GaNb₅Si₂ in I4/mcm; r2SCAN meta-GGA; ρλ along the worst axis 31.1 ×10⁻¹⁶ Ω m²
Au₂Ca₈Pd in C2/m; r2SCAN meta-GGA; DOS(E_F) (with SOC) 0.64 per eV per atom
C12H18O7 in P-1; r2SCAN+rVV10; electron band mass 6.00 mₑ
AuCaSn in Imm2; r2SCAN meta-GGA; unscreened Drude plasma energy 3.50 eV; smallest principal Drude plasma energy ħω_p 3.24 eV; lowest plasmon energy 11.57 eV; opaque-surface solar absorptance α_sol 49 %; fraction of daylight transmitted by a 10-nm-thick film 21 %; hyperbolic bandwidth 0.00 eV
PtAuZn in Amm2; r2SCAN meta-GGA; real permittivity ε′ at 633 nm -6.4; dielectric loss factor ε″ at 633 nm wavelength 18
CoMn₂Se₄ in C2/m; r2SCAN meta-GGA; closest Co–Se contact distance 2.46 Å; closest Mn–Se contact distance 2.54 Å
Fe3Co2 in R-3m; r2SCAN meta-GGA; unscreened Drude plasma energy 7.06 eV; lowest plasmon energy 6.90 eV; localized surface plasmon resonance quality factor −ε_1/ε_2 at 633 nm 0.12; opaque-surface solar absorptance α_sol 37 %; fraction of daylight transmitted by a 10-nm-thick film 27 %; hyperbolic bandwidth 0.00 eV
CaLaPt10Sb2 in R-3; r2SCAN meta-GGA; magnitude of the La quadrupole coupling constant 44.7 MHz; highest La NQR frequency 9.59 MHz; EFG V_zz (Sb) -26.5 ×10²¹ V/m²; η_Q(Sb) 0.00; magnitude of the Sb quadrupole coupling constant 348 MHz; highest Sb NQR frequency 104 MHz
C₁₀H₁₂CuN₆S₂ in P2₁/c; r2SCAN+rVV10; spontaneous magnetization 0.035 T
Y2Au2Al in P4/mbm; r2SCAN meta-GGA; electron occupation of the 4d subshell per yttrium atom 2.1; centre of gravity of the occupied Y 4d states with respect to the Fermi energy -2.60 eV; electron occupation of the 5d subshell per gold atom 9.5; centre of gravity of the occupied Au 5d states with respect to the Fermi energy -5.29 eV; electron occupation of the 3p subshell per aluminum atom 2.5; centre of gravity of the occupied Al 3p states with respect to the Fermi energy -2.24 eV
AlNi₂O₇Sr₂Y in Ima2; r2SCAN+U; EFG V_zz (Ni) 11.8 ×10²¹ V/m²; η_Q(Ni) 0.08; magnitude of the Ni quadrupole coupling constant 46.3 MHz; highest Ni NQR frequency 23.2 MHz; EFG V_zz (Al) -2.77 ×10²¹ V/m²; η_Q(Al) 0.30
Ta2IrB2 in Immm; r2SCAN meta-GGA; atomic volume 11.9 Å3/atom